Simulation summary

Crystal & Space group & Functional & Remark & Formation energy referenced to the C2/m phases of Cs$_{2}$KLa$_{3}$Te$_{6}$ and Cs$_{2}$KLa$_{3}$Se$_{6}$ [meV per atom] \\
\hline
Cs$_{2}$KLa$_{3}$Te$_{3}$Se$_{3}$ & P1, triclinic & HISS+SOC & doubtful: it includes the strain energy of another functional's geometry & 7.875 \\